First-principles data

DFT-PBEsol predicts that Hf2SnSiO8 (space group I-4m2) (remark: doubtful: it includes the strain energy of another functional's geometry) has an energy of mixing from HfSiO4 and HfSnO4 in the I41/amd structure of 34.30 meV/atom.